DFT results

| compound | symmetry | system | method | remark | electronic density of states near the Fermi level (within about 0.2 eV) [states/eV per atom] | spin polarisation near the Fermi level [%] | largest single-site spin moment (m<sub>max</sub>) [μ_B] |
|---|---|---|---|---|---|---|---|
| ordered FeS<sub>0.5</sub>Te<sub>0.5</sub> | P2<sub>1</sub>/m, #11 | ultrathin sheet, 1-layer | PBE+D3(BJ) | doubtful | 0.609 | 25.60 | 1.892 |